Computed values

crystal	space group	system	theory	remark	substitution energy [eV]
Ag4Mn3Te8	No. 166	Al substitutional on Mn, 1 in every 6 substituted	DFT (r2SCAN)	-	-0.07
FeRh3Al2	No. 123	Ni substitutional on Fe, 1 in every 4 substituted	r2SCAN+rVV10	-	0.34
AlB2 (aluminum diboride)	No. 191	As substitutional on Al, 1 in every 18 substituted	PET-OMat-S (machine-learned potential)	-	2.92
Th3P4-type La3Te4	-	I substitutional on Te, 1 in every 16 substituted	AM05	doubtful: it includes the strain energy of another functional's geometry	0.62